{"formula": "tetragonal Ga2Se2Te", "sg": "I41md", "case": "under biaxial strain of -4.5% in the (110) plane, other dimensions fixed", "xc": "r2SCANh", "computed smallest direct gap [eV]": 2.507, "energy relative to the unstrained cell [meV/atom]": 24.79, "mean in-plane stress, positive in tension [GPa]": -3.394}